Computed values

With HSE, we obtain for orthorhombic Y2ScTi3Pt3 [Amm2] (remark: doubtful: it includes the strain energy of another functional's geometry) an E_form of -0.9 eV atom⁻¹.

Calculations on an isolated sheet of InGa3Se4 with r²SCAN (remark: doubtful) yield an E_vac − E_CBM of 4.0 eV.

Calculations on Ta3V3FeIr [R3] with GGA-PBEsol yield a N(E) within ~0.4 eV of E_F of 0.776 states/eV per atom, a Voigt–Reuss–Hill shear modulus of 115.6 GPa, an isotropic Young's modulus in the Voigt–Reuss–Hill (VRH) scheme of 299.3 GPa, a max. Γ phonon freq. (computed cell) of 355.1 cm-1, a ΔH_mix relative to V6FeIr (Pm-3) and Ta6FeIr (Pm-3) of 27.45 meV/atom and a Poisson's ratio (Voigt–Reuss–Hill average) of 0.295.

With r²SCAN, we obtain for tetragonal Li2InGaS4 [I-4] a Voigt–Reuss–Hill shear modulus of 20.37 GPa, an isotropic Young's modulus in the Voigt–Reuss–Hill (VRH) scheme of 52.97 GPa, a C11 of 59.44 GPa, a C12 of 30.64 GPa, a C13 of 39.05 GPa and a C33 of 63.37 GPa.

With GGA-PBEsol, we obtain for tetragonal Ca4Ga2N [I41/amd] a theoretical VBM–CBM gap of 0.0 eV.

Calculations on the orthorhombic CoPt2Cu4(1 0 0) surface [Immm] (4.0 Å film) with EAM (force field) yield a specific surface energy of 2.5 J/m².

With r²SCAN+SOC, we obtain for the orthorhombic AuAg(0 0 1) surface [Pmma] (10.0 Å film) a specific surface energy of 0.9 J/m².

With GGA-PBEsol, we obtain for tetragonal TiCuAl2 [P4/mmm] a V/N of 14 Å³/atom.

With HISS, we obtain for the rhombohedral InGaNAs(11-20) surface [R3m] (7.4 Å film) a theoretical smallest valence-to-conduction band gap at the same k-point of 1.153 eV.

With HSEsol, we obtain for the monoclinic Mg2Cr2O7(1 1 0) surface [C2/m] (14.8 Å film) (remark: doubtful: the cells may be in different spin or electronic states, so their differences needn't come from the stated change) an E_vac − E_CBM of 4.4 eV.

Calculations on Ni substituting for Ir (next to 1 Fe and 7 Ga) in FeIr6Ga5 [C2/m] (1 in 12) with optB88-vdW yield a N(E) within ~0.4 eV of E_F of 0.549 states/eV per atom, a spin polarization around the Fermi energy of -34.34 %, a total spin magnetic moment of the cell of 7.335 μ_B and a largest single-site spin moment (m_max) of 3.114 μ_B.

Calculations on the (100) surface of Sr2GdO4 [Pbam] (6.1 Å film) with HSE yield a largest single-site spin moment (m_max) of 6.828 μ_B.

Calculations on an As-on-Se substitution (site 2 of 3) in tetragonal Cd7Se6Te [I-4m2] (1 in 12) with DFT-LDA (remark: doubtful) yield a total spin magnetic moment of the cell of 0.391 μ_B and a largest single-site spin moment (m_max) of 0.088 μ_B.

Calculations on rhombohedral Ge2Si7C [R3m] with r²SCAN yield an a-axis length of 3.744 Å and a lattice constant c of 46.00 Å.

With r²SCAN, we obtain for a W-on-Nb substitution (next to 4 C and 1 N) in tetragonal Zr2Nb2CN [P4mm] (1 in 8) an a-axis length of 3.136 Å, a lattice constant c of 9.193 Å, a ⟨d_NN⟩ (dopant site, 5-fold coordination) of 2.202 Å and a volume change per atom of -0.664 %.

Calculations on orthorhombic CrSn2 [Fddd] with PET-OMat-S (machine-learned potential) (remark: not the ground state; doubtful: it relaxed to a cell whose proportions differ from the given one's by over 8%) yield a V/N of 21 Å³/atom.